DFT results

An O atom (bonded to 3 Ga; 3.69 Å from the defect) at an O vacancy (charge 0; the missing O was bonded to 3 Ga; nearest metals Ga at 1.6 Å, Ga at 1.6 Å, Ga at 3.0 Å, Ga at 3.1 Å and Ga at 3.8 Å) in glassy Ga₂O₃ was studied in HSE06 on r²SCAN geometries (remark: such values missed their lab check; a learned potential made the glass), where its ¹⁷O NMR quadrupolar coupling parameter C_Q equals 4.25 MHz.

An O atom (bonded to 4 In; to 4 In and 1 Ga without the defect; 2.98 Å from the defect) at interstitial H (charge -1; as a hydroxyl; nearest metals Zn at 2.6 Å, In at 2.7 Å, In at 2.8 Å, In at 3.0 Å and Ga at 3.2 Å) in a-In–Ga–Zn–O with cation ratio In:Ga:Zn = 2:2:1 was studied in HSE06 on r²SCAN geometries (remark: such values missed their lab check; a learned potential made the glass; metals trap two of the electrons, and in HSE06 such forms are almost never as stable as charge +1; includes a lasting rearrangement of the glass), where its ¹⁷O NMR quadrupolar coupling parameter C_Q equals 5.24 MHz.

Within HSE06 on r²SCAN geometries, an O atom (bonded to 2 In and 2 Zn; 2.98 Å from the defect) at interstitial H (charge +1; as a hydroxyl; nearest metals Zn at 2.3 Å, Ga at 2.5 Å, Zn at 2.5 Å, In at 2.6 Å and Zn at 2.9 Å) in a-In–Ga–Zn–O with cation ratio In:Ga:Zn = 1:1:4 (remark: such values missed their lab check; a learned potential made the glass; includes a lasting rearrangement of the glass; the sign means little, as η is near 1) is found to have a ¹⁷O NMR quadrupolar coupling parameter C_Q of -3.46 MHz.

Within LAK on r²SCAN geometries, an O atom (bonded to 2 Ga and 1 Zn; 3.08 Å from the defect) at an O vacancy holding two H (charge +2; as one H on metal and a hydroxyl; the missing O was bonded to 2 In and 1 Ga; nearest metals Ga at 1.9 Å, In at 2.1 Å, In at 2.2 Å, Ga at 3.2 Å and Ga at 3.2 Å) in a-In–Ga–Zn–O with cation ratio In:Ga:Zn = 1:3:2 (remark: such values missed their lab check; a learned potential made the glass) is found to have a ¹⁷O NMR quadrupolar coupling parameter C_Q of 5.44 MHz.

Within HSE06 on r²SCAN geometries, an O atom (bonded to 1 In and 2 Ga; 3.02 Å from the defect) at an O vacancy holding one H (charge +1; as H on metal; the missing O was bonded to 1 In and 2 Ga; nearest metals Zn at 2.0 Å, In at 2.3 Å, Ga at 2.7 Å, Ga at 3.1 Å and Ga at 3.4 Å) in a-In–Ga–Zn–O with cation ratio In:Ga:Zn = 1:4:1 (remark: such values missed their lab check; a learned potential made the glass; includes a lasting rearrangement of the glass) is found to have a ¹⁷O NMR quadrupolar coupling parameter C_Q of 6.46 MHz.

An O atom (bonded to 1 In, 1 Ga and 2 Zn; to 1 Ga and 2 Zn without the defect; 3.51 Å from the defect) at an O vacancy holding two H (charge +2; as one H on metal and a hydroxyl; the missing O was bonded to 3 In; nearest metals In at 2.1 Å, In at 2.5 Å, Zn at 2.8 Å, In at 2.9 Å and Zn at 3.4 Å) in a-In–Ga–Zn–O with cation ratio In:Ga:Zn = 4:2:3 was studied in r2SCAN (remark: such values missed their lab check; a learned potential made the glass), where its ¹⁷O NMR quadrupolar coupling parameter C_Q equals -2.94 MHz and its asymmetry parameter of the nuclear quadrupole interaction equals 0.75.

An O atom (bonded to 1 In and 2 Ga; 2.84 Å from the defect) at an O vacancy holding one H (charge -1; as H on metal; the missing O was bonded to 3 In; nearest metals In at 1.7 Å, In at 1.9 Å, In at 2.4 Å, Ga at 3.4 Å and In at 3.4 Å) in amorphous InGaO_x (In/Ga = 1/1) was studied in r2SCAN (remark: such values missed their lab check; a learned potential made the glass; metals trap two of the electrons, and in HSE06 such forms are almost never as stable as charge +1), where its ¹⁷O NMR quadrupolar coupling parameter C_Q equals 5.76 MHz and its asymmetry parameter of the nuclear quadrupole interaction equals 0.47.

Within r²SCAN with semicore states, an O atom (bonded to 1 In, 1 Ga and 1 Zn at 1.85 to 2.08 Å) in InGaZnO₄ in a low-density amorphous state at 4.75 g/cm³ (melt-quench model no. 4, without defects) (remark: such values missed their lab check; a learned potential made the glass) is found to have a ¹⁷O NMR quadrupolar coupling parameter C_Q of 5.28 MHz.